Calculated properties

methylated a-SiO₂ (SiOCH model) with 2.8 Si-CH₃ and 1.4 OH per nm², reaction O-H* + SnCl4 → O-SnCl3* + HCl, 1.45 nm² supercell, gas pressure 10 Pa
functional: transition-state theory on r2SCAN+rVV10
remark: not checked against measurements; one patch of a glass that a learned potential made; the slab may have a lower form
Arrhenius activation energy of desorption of the gaseous product (250 °C): 0.24 eV
log10 of the prefactor of desorption of the gaseous product in s⁻¹ (250 °C): 14.4
log10 of the rate constant of desorption of the gaseous product in s⁻¹ (250 °C): 12.1